First-principles data

CoIrRhTa in Pmmm, #47 was studied in PBE, where its average volume per atom equals 14.0 A^3/atom. Measurements on PbTe (Fm-3m) find a band gap of 0.31 eV (direct). Within rSCAN, rock-salt PbTe is found to have a calculated E$_{gap}$ of 1.02 eV. Fe$_2$CuAuP$_2$ in P$\bar{4}$m2, #115 was studied in PBE, where its average volume per atom equals 13.9 A^3/atom. Experiment gives Te (P3121) a bulk modulus of 23 GPa (298 K, isothermal). trigonal Te in P3121 was studied in PBE+D4, where its incompressibility equals 38 GPa. Sc3AlN4 in R-3m was studied in optB88-vdW (remark: doubtful: it includes the strain energy of another functional's geometry), where its formation energy equals -1.96 eV/atom. Within r2SCAN, SnK$_2$CSiO$_7$ in P2$_1$/m, #11 is found to have an electron band mass of 0.65 m_e. ordered HgS$_{0.5}$Se$_{0.5}$ in P$\bar{4}$m2, #115 was studied in PBE (remark: without LO-TO splitting), where its maximum zone-center phonon frequency (no LO-TO splitting) equals 212 cm⁻¹. W$_2$TeO$_9$ in Imma, #74 (Imma-type order, 44% pairs of dissimilar atoms) was studied in PET-OMat-S (machine-learned potential), where its ΔE relative to the Cmmm configuration equals -4.453 meV per atom. Within PBE, AlTaHfC in P$\bar{3}$m1, #164 is found to have a calculated E$_{gap}$ of 0.00 eV. In$_6$AsSb$_5$ in P$\bar{4}$m2, #115 was studied in PBEsol, where its calculated E$_{gap}$ equals 0.00 eV. Within r2SCAN, CdZnS2 in Ima2 is found to have a calculated E$_{gap}$ of 1.90 eV. Within r2SCAN, H$_2$ZrTeO$_6$ in R$\bar{3}$, #148 (external pressure of 4 GPa) is found to have an electron band mass of 1.02 m_e. Within PBEsol, orthorhombic MgSiN$_2$ in Pna2$_1$, #33 (+1% (010) biaxial strain) is found to have an average volume per atom of 10.8 A^3/atom. Co$_3$Pd$_2$ in R$\bar{3}$m, #166 (+1.6% (001) biaxial strain) was studied in MEAM (force field), where its average volume per atom equals 13.0 A^3/atom. BaTi2FeF11 in I4/m was studied in PBE+U, where its average volume per atom equals 12.4 A^3/atom. Hf$_8$C$_3$N$_3$ in Cm, #8 (Cm-type order, 67% pairs of dissimilar atoms) was studied in SevenNet-0 (machine-learned potential), where its average volume per atom equals 13.9 A^3/atom.